Calculated properties

In-Ga-Zn oxide (amorphous, 2:1:1 metal atomic ratio), O atom (neighbours Zn at 1.83 Å (which has 3 O), Zn at 1.95 Å (5 O), Zn at 1.97 Å (4 O); 2.78 Å from the defect) at interstitial H (charge -1; as H on metal; nearest metals In at 1.8 Å, In at 2.7 Å, Zn at 2.8 Å, Zn at 2.9 Å and Zn at 3.5 Å)
functional: LAK on r2SCAN geometries
remark: such values missed their lab check; a learned potential made the glass; usually not the lowest form at this charge
C_Q (e²qQ/h) of ¹⁷O: -3.86 MHz
asymmetry η<sub>Q</sub> of the quadrupole coupling tensor: 0.68

a-InGaZnO<sub>4</sub> obtained at a quenching rate of 3 K ps⁻¹, In atom (neighbours O at 2.11, 2.14, 2.18 and 2.27 Å; H at 1.76 Å; nearest metal Zn at 2.91 Å; 1.76 Å from the defect) at an O vacancy holding two H (charge 0; as two H on metals; the missing O was bonded to 2 In and 2 Zn; nearest metals In at 2.0 Å, Zn at 2.0 Å, Zn at 2.2 Å, In at 2.7 Å and Ga at 3.3 Å)
functional: DFT-r2SCAN
remark: such values missed their lab check, which had only other elements; a learned potential made the glass; the sign means little, as η is near 1
¹¹⁵In nuclear quadrupole coupling constant (C_Q): 389 MHz
asymmetry η<sub>Q</sub> of the quadrupole coupling tensor: 0.93

OH-terminated monoclinic ZrO<sub>2</sub>(-111) (4.5 bridging OH nm⁻²), band of the bend of OH bonded to Hf and two Zr (the lower in wavenumber of 2 such; one mode per cell) at the reacting site before the step O-H* + O-HfCl3* → (O)2HfCl2* + HCl (earlier: HfCl4 binds at O-H and loses Cl as HCl), computational cell 1.3 nm² in area
functional: r2SCAN+rVV10
remark: not checked against measurements
IR intensity per cell from the dynamic dipole normal to the surface: 9.1 km/mol

β-Si<sub>3</sub>N<sub>4</sub>, phosphorus–oxygen complex (P<sub>Si</sub>–O<sub>i</sub>), spin state with total moment 0 μB for defect charge +1 and 1 μB for defect charge 0, metastable form of the defect at charge 0
functional: DFT-HSE06
remark: the pair isn't bound at some charges
mass-weighted atomic displacement between the relaxed +1 and 0 charge states: 2.03 amu^½ Å
largest single-atom relaxation between charge states +1 and 0: 0.23 angstrom